Computed values

orthorhombic Al3Rh2Ba [#63] by DFT (r2SCAN) => nearest neighbours (Rh–Al) 2.50 Å, nearest neighbours (Ba–Al) 3.31 Å
tetragonal AgPd2As [#123] by DFT (r2SCAN) => nearest neighbours (Pd–As) 2.66 Å, nearest neighbours (Pd–Ag) 2.85 Å
tetragonal RuCoBaAs2 [#119] by DFT (r2SCAN) => nearest neighbours (Co–As) 2.37 Å, nearest neighbours (Ru–As) 2.37 Å, nearest neighbours (Ba–As) 3.42 Å
CuCl [Pa-3] by DFT (r2SCAN) => nearest neighbours (Cu–Cl) 2.33 Å
monoclinic Mn3Cu3Te2O16 [#8] by r²SCAN+U => nearest neighbours (Cu–O) 1.86 Å, nearest neighbours (Mn–O) 1.86 Å, nearest neighbours (Te–O) 1.87 Å
NiIrSbO6 [P42nm] by r²SCAN+U => nearest neighbours (Ir–O) 1.93 Å, nearest neighbours (Sb–O) 1.98 Å, nearest neighbours (Ni–O) 2.00 Å
tetragonal K5Cl4F [#139] by r²SCAN+rVV10 => nearest neighbours (K–F) 2.72 Å, nearest neighbours (K–Cl) 2.95 Å
tetragonal AuAgTi2 [#99] by DFT (r2SCAN) => nearest neighbours (Ti–Au) 2.73 Å, nearest neighbours (Ti–Ag) 2.77 Å
monoclinic AgTl3Na2Cl6 [#12] by r²SCAN+rVV10 => nearest neighbours (Ag–Cl) 2.79 Å, nearest neighbours (Na–Cl) 2.80 Å, nearest neighbours (Tl–Cl) 3.15 Å
tetragonal Pu4CeO10 [#139] by r²SCAN+U => nearest neighbours (Pu–O) 2.34 Å, nearest neighbours (Ce–O) 2.35 Å
LaAg(SO4)2 [P-1] by DFT (r2SCAN) => nearest neighbours (S–O) 1.47 Å, nearest neighbours (Ag–O) 2.48 Å, nearest neighbours (La–O) 2.53 Å
Sc5P4S [I4/m] by DFT (r2SCAN) => nearest neighbours (Sc–P) 2.62 Å, nearest neighbours (Sc–S) 2.65 Å
tetragonal Al2CuIr2NiTi2 [#115] by DFT (r2SCAN) => nearest neighbours (Ir–Al) 2.61 Å, nearest neighbours (Ni–Al) 2.61 Å, nearest neighbours (Ti–Ir) 2.61 Å, nearest neighbours (Ti–Ni) 2.61 Å, nearest neighbours (Cu–Al) 2.62 Å
orthorhombic LiRb2BrF6 [#59] by DFT (r2SCAN) => nearest neighbours (Li–F) 1.82 Å, nearest neighbours (Br–F) 1.91 Å, nearest neighbours (Rb–F) 2.77 Å
rhombohedral Sn3Y8AsTe4 [#166] by r²SCAN+rVV10 => nearest neighbours (Y–As) 2.95 Å, nearest neighbours (Y–Sn) 3.01 Å, nearest neighbours (Y–Te) 3.13 Å
orthorhombic Ni5Ca [#74] by DFT (r2SCAN) => nearest neighbours (Ni–Ni) 2.40 Å, nearest neighbours (Ca–Ni) 2.82 Å